DFT results

transition-state theory on optB88-vdW//r2SCAN+rVV10 (no better than guessing on published processes) run on bare Ru(0001) versus amorphous SiO2 with 4.1 OH per nm², initial uptake of bis(diethylamino)silane with no inhibitor, precursor at 10 Pa (remark: r2SCAN+rVV10 missed its lab check on sticking probabilities; first steps on ideal surfaces, not a film's selectivity; one patch of a glass that a learned potential made; the reference surface relaxed to a lower form; the slab has a lower form; this approach missed its lab check on selectivity; uptake on Ru(0001) may be too high) finished: log10 of the relative uptake rate on Ru(0001) versus SiO2 at 150 °C = 0.0, log10 of the relative uptake rate on Ru(0001) versus SiO2 at 250 °C = 0.0, log10 of the relative uptake rate on Ru(0001) versus SiO2 at 350 °C = 0.3